Calculated properties

## tetragonal CrPdAl$_{2}$ in #123
r2SCAN meta-GGA results
maximum sphere-projected spin moment: 3.29 μB

## tetragonal Ag$_{4}$CuF$_{5}$ in #87
r2SCAN meta-GGA results
net magnetic moment μ: 0.00 μB per atom

## Ba3Sn2Ge2 in Immm
r2SCAN meta-GGA results
average net Bader charge per Ba atom: 1.18 e
average net Bader charge per Sn atom: -0.92 e
average net Bader charge per Ge atom: -0.84 e

## hexagonal LaZr$_{3}$N$_{4}$ in #194
r2SCAN meta-GGA results
average net Bader charge per La atom: 1.41 e
average net Bader charge per Zr atom: 2.07 e
average net Bader charge per N atom: -1.90 e

## trigonal Ba$_{3}$Mg$_{2}$Cu$_{2}$Sb$_{4}$ in #164
r²SCAN+rVV10 results
G-modulus: 31.2 GPa
elastic modulus (E): 76.3 GPa
Poisson's ratio σ: 0.22
calculated density: 5.38 g/cm^3
K: 45.9 GPa
universal anisotropy: 0.11

## trigonal YAlIrO$_{6}$ in #163
r2SCAN meta-GGA results
pressure derivative of the band gap: -3.9 meV/GPa
calculated bandgap volume deformation potential α$_{V}$: 0.64 eV
calculated derivative of the smallest direct gap with respect to ln V: 0.89 eV
normalized volume derivative of the magnetic moment, (V/M)(dM/dV): 0.09
K: 165 GPa

## tetragonal W$_{2}$CoPt in #139
r2SCAN meta-GGA results
average spin moment m$_{s}$ per Co site including the moments it induces: 0.83 μB

## KIn5Se8 in C2/m
r²SCAN+rVV10 results
⟨V$_{Bader}$⟩(K): 23.5 Å^3
⟨V$_{Bader}$⟩(In): 17.9 Å^3
⟨V$_{Bader}$⟩(Se): 33.2 Å^3

## tetragonal Sc$_{2}$RuC$_{2}$ in #127
r2SCAN meta-GGA results
bare plasma frequency ω$_{pl}$: 3.92 eV
root mean square (RMS) electron velocity on the Fermi surface: 5.71 ×10⁵ m/s
ρ·λ: 19.0 ×10⁻¹⁶ Ω m²
plasma frequency along the direction where it is lowest: 2.56 eV
maximum plasma energy ħω_p: 5.74 eV
resistivity scaling figure of merit ρλ for the best axis: 9.57 ×10⁻¹⁶ Ω m²

## cubic NbMnRu$_{2}$ in #225
r2SCAN meta-GGA results
unscreened intraband plasma energy: 4.06 eV
lowest plasmon energy: 10.25 eV
solar absorptivity of the opaque material: 40 %
visible transmittance T$_{vis}$ at a film thickness of 10 nm: 12 %
average interband ε₂ between 800 and 2500 nm: 34

## tetragonal Ti$_{2}$Pt$_{2}$Ag in #127
r2SCAN meta-GGA results
wavelength of the dip in reflectivity: 420 nm
reflectivity at the dip: 41 %

## monoclinic La$_{3}$Y$_{2}$NpN$_{6}$ in #12
r2SCAN meta-GGA results
density of electronic states at ε$_{F}$: 0.19 per eV per atom

## orthorhombic Rb$_{2}$NbO$_{2}$F$_{3}$ in #62
r2SCAN meta-GGA results
E$_{f}$: -3.10 eV atom⁻¹

## orthorhombic BaY$_{2}$Te$_{4}$ in #62
r²SCAN+rVV10 results
average net Bader charge per Ba atom: 1.42 e
average net Bader charge per Y atom: 1.88 e
average net Bader charge per Te atom: -1.29 e

## cubic Y$_{6}$Ag$_{16}$Al$_{7}$ in #225
r2SCAN meta-GGA results
n(Y 4d) per atom summed over filled states: 2.1
E$_{F}$-referenced center of mass of the occupied Y 4d partial DOS: -1.97 eV
n(Ag 4d) per atom summed over filled states: 9.8
E$_{F}$-referenced center of mass of the occupied Ag 4d partial DOS: -5.34 eV
n(Al 3p) per atom summed over filled states: 2.8
E$_{F}$-referenced center of mass of the occupied Al 3p partial DOS: -2.79 eV

## triclinic Ag$_{2}$AuSn$_{2}$ in #2
r2SCAN meta-GGA results
C11: 74.4 GPa
C12: 44.1 GPa
C13: 62.4 GPa
C22: 111 GPa
C23: 57.7 GPa
C33: 115 GPa

## monoclinic NiBSe$_{3}$ in #12
HSE06 hybrid DFT results
calculated energy gap: 0.41 eV

## bcc In
r2SCAN meta-GGA results
density of electronic states at ε$_{F}$: 0.45 per eV per atom

## tetragonal Mn$_{6}$Zn$_{2}$CN in #123
r2SCAN meta-GGA results
net magnetic moment μ: 0.58 μB per atom

## BiHP4O12 in P-1
r2SCAN meta-GGA results
electron effective mass m$_{e}$* at 13° to [1$\bar{1}$1]: 1.4 mₑ
electron effective mass m$_{e}$* at 24° to [110]: 2.0 mₑ
electron effective mass m$_{e}$* at 13° to [1$\bar{1}$$\bar{1}$]: 5.9 mₑ

## triclinic C$_{6}$H$_{8}$O$_{4}$ in #2
r²SCAN+rVV10 results
G-modulus: 7.9 GPa
elastic modulus (E): 20.3 GPa
Poisson's ratio σ: 0.28
calculated density: 1.55 g/cm^3
K: 14.2 GPa
universal anisotropy: 2.5

## monoclinic Ba$_{2}$CaYSe$_{4}$ in #10
r²SCAN+rVV10 results
resistivity × MFP, worst axis: 36.5 ×10⁻¹⁶ Ω m²

## monoclinic CaPdAu$_{11}$ in #12
r2SCAN meta-GGA results
bare plasma frequency ω$_{pl}$: 5.34 eV
root mean square (RMS) electron velocity on the Fermi surface: 8.90 ×10⁵ m/s
ρ·λ: 16.0 ×10⁻¹⁶ Ω m²
plasma frequency along the direction where it is lowest: 4.27 eV
maximum plasma energy ħω_p: 5.82 eV
resistivity scaling figure of merit ρλ for the best axis: 13.9 ×10⁻¹⁶ Ω m²

## monoclinic MnCo$_{4}$Zn in #12
r2SCAN meta-GGA results
manganese electric field gradient (V$_{zz}$): 1.86 ×10²¹ V/m²
(V$_{xx}$ − V$_{yy}$)/V$_{zz}$ at the Mn site: 0.36
absolute value of the nuclear quadrupole coupling constant of manganese: 14.9 MHz
highest NQR transition frequency for Mn: 4.36 MHz
zinc electric field gradient (V$_{zz}$): 2.17 ×10²¹ V/m²
(V$_{xx}$ − V$_{yy}$)/V$_{zz}$ at the Zn site: 0.05

## C5H12N8O8 in I-4
r²SCAN+rVV10 results
E$_{hull}$: 570 meV atom⁻¹
atomization energy per atom: 4.06 eV atom⁻¹
calculated density: 1.89 g/cm^3

## tetragonal Sr$_{2}$YPd$_{3}$Sb$_{4}$ in #115
r²SCAN+rVV10 results
Sr 4d PDOS at E$_{F}$ (states/eV/Sr atom): 0.20
Y 4d PDOS at E$_{F}$ (states/eV/Y atom): 0.57
Pd 4d PDOS at E$_{F}$ (states/eV/Pd atom): 0.49
Sb 5s PDOS at E$_{F}$ (states/eV/Sb atom): 0.055
Sb 5p PDOS at E$_{F}$ (states/eV/Sb atom): 0.53

## orthorhombic Ir$_{6}$Zn$_{5}$Si in #71
HSE06 hybrid DFT results
calculated energy gap: 0.00 eV

## PrPtSn in Pnma
r2SCAN meta-GGA results
G-modulus: 44.4 GPa
elastic modulus (E): 117 GPa
Poisson's ratio σ: 0.32
calculated density: 10.7 g/cm^3
K: 105 GPa
universal anisotropy: 0.29

## wurtzite-derived Mg$_{2}$PN$_{3}$
r2SCAN meta-GGA results
pressure derivative of the band gap: 50.8 meV/GPa
calculated bandgap volume deformation potential α$_{V}$: -8.09 eV
calculated derivative of the smallest direct gap with respect to ln V: -2.76 eV
K: 159 GPa

## trigonal Cu$_{8}$In$_{3}$Sn in #156
r2SCAN meta-GGA results
color coordinate L*: 88
CIE a*: 1
b* (CIELAB color): 2
C*$_{ab}$: 3

## trigonal Sr$_{3}$InTi$_{2}$O$_{9}$ in #164
r2SCAN meta-GGA results
magnetic transition temperature from mean-field theory (MFT): 114 K
Curie–Weiss temperature: 114 K
magnon bandwidth W: 716 meV

## orthorhombic Sr$_{5}$(BO$_{3}$)$_{3}$F in #62
r2SCAN meta-GGA results
a-axis hole mass m$_{h}$,a: 5.4 mₑ